{"compound": "4H-carborundum", "system": "Fe on the Si site (FeSi), on the hexagonal site of Si, net spin 4 μB at charge 0 and 5 μB at charge -1", "method": "HSE06", "remark": "such barriers missed their lab check, and real ones can be far lower", "Marcus barrier for valence-band hole capture by the -1 charge state [eV]": 0.31}
{"compound": "elemental silicon", "system": "In at a substitutional site adjacent to In at a substitutional site (InSi–InSi), net spin 0 μB at charge 0 and 1 μB at charge -1", "method": "DD-r2SCAN", "remark": "such barriers missed their lab check, and real ones can be far lower", "ΔEb for e⁻ capture (Marcus), initial charge state 0 [eV]": 0.08, "Marcus barrier for valence-band hole capture by the -1 charge state [eV]": 0.47}
{"compound": "cadmium(II) telluride", "system": "Ge on the Cd site (GeCd), net spin 1 μB at charge +1 and 0 μB at charge 0", "method": "DD-r2SCAN", "remark": "such barriers missed their lab check, and real ones can be far lower", "ΔEb for e⁻ capture (Marcus), initial charge state +1 [eV]": 0.36, "classical activation energy for hole capture at charge 0, from the CC diagram [eV]": 0.39, "Marcus barrier for valence-band hole capture by the 0 charge state [eV]": 0.26}
{"compound": "tetragonal rutile stannic oxide", "system": "Ag on the Sn site (AgSn), net spin 0 μB at charge +1 and 1 μB at charge 0", "method": "HISS", "remark": "a lower electronic state was found; such barriers missed their lab check, and real ones can be far lower", "ΔEb for e⁻ capture (Marcus), initial charge state +1 [eV]": 0.91, "classical activation energy for hole capture at charge 0, from the CC diagram [eV]": 0.02, "Marcus barrier for valence-band hole capture by the 0 charge state [eV]": 0.01}
{"compound": "rutile (titania)", "system": "Pd on the Ti site (PdTi), net spin 1 μB at charge -1 and 2 μB at charge -2", "method": "HSE06", "remark": "a lower electronic state was found; depends on the cell's size; the host also self-traps holes; such barriers missed their lab check, and real ones can be far lower", "Marcus barrier for valence-band hole capture by the -2 charge state [eV]": 0.18}
{"compound": "alpha-quartz SiO2", "space_group": "P3221", "system": "Zr on Si's site next to a vacancy of Si, net spin 1 μB at charge +1 and 0 μB at charge 0", "method": "HISS", "remark": "the carrier changes its orbital on the way; such barriers missed their lab check, and real ones can be far lower", "Marcus barrier for valence-band hole capture by the 0 charge state [eV]": 0.01}
{"compound": "β-Ga2O3", "space_group": "C2/m", "system": "Au on Ga's site, on the Ga site with 6 O neighbours at a mean 2.00 Å, net spin 1 μB at charge -1 and 0 μB at charge -2", "method": "r²SCAN", "remark": "it has rearranged away from the named sites; one vibration describes it poorly; from an extrapolated curve; such barriers missed their lab check, and real ones can be far lower", "ΔEb for e⁻ capture (Marcus), initial charge state -1 [eV]": 0.25}
{"compound": "aluminium arsenide", "system": "Al antisite on the As site (AlAs), net spin 0 μB at charge +4 and 1 μB at charge +3", "method": "HSE06", "remark": "one charge is never the lowest (negative U); such barriers missed their lab check, and real ones can be far lower", "ΔEb for e⁻ capture (Marcus), initial charge state +4 [eV]": 0.99, "classical activation energy for hole capture at charge +3, from the CC diagram [eV]": 0.05, "Marcus barrier for valence-band hole capture by the +3 charge state [eV]": 0.05}
{"compound": "hexagonal lanthanum(III) oxide", "space_group": "P-3m1", "system": "N on the O site (NO), net spin 0 μB at charge +5 and 1 μB at charge +4", "method": "r²SCAN", "remark": "an unsure charge correction; such barriers missed their lab check, and real ones can be far lower", "ΔEb for e⁻ capture (Marcus), initial charge state +5 [eV]": 1.55}
{"compound": "hafnium zirconate", "space_group": "Pc", "system": "Mg on the Hf site adjacent to interstitial H (Mg_Hf–H_i), net spin 0 μB at charge +1 and 1 μB at charge 0", "method": "HSE06", "remark": "one charge is never the lowest (negative U); one vibration describes it poorly; the host also self-traps holes; from an extrapolated curve; such barriers missed their lab check, and real ones can be far lower", "Marcus barrier for valence-band hole capture by the 0 charge state [eV]": 0.28}
{"compound": "gallium(III) nitride", "system": "In on the Ga site adjacent to a N self-interstitial (In_Ga–N_i), net spin 2 μB at charge +1 and 1 μB at charge 0, in a metastable form at charge 0", "method": "HISS", "remark": "the pair isn't bound at some charges; other motions may carry the capture; such barriers missed their lab check, and real ones can be far lower", "ΔEb for e⁻ capture (Marcus), initial charge state +1 [eV]": 0.09}
{"compound": "gallium(III) arsenide", "system": "Sn on the Ga site adjacent to a vacancy on the As sublattice (SnGa–VAs), net spin 0 μB at charge +2 and 1 μB at charge +1", "method": "HSE06", "remark": "one charge is never the lowest (negative U); the carrier changes its orbital on the way; such barriers missed their lab check, and real ones can be far lower", "ΔEb for e⁻ capture (Marcus), initial charge state +2 [eV]": 0.03, "classical activation energy for hole capture at charge +1, from the CC diagram [eV]": 0.30, "Marcus barrier for valence-band hole capture by the +1 charge state [eV]": 0.06}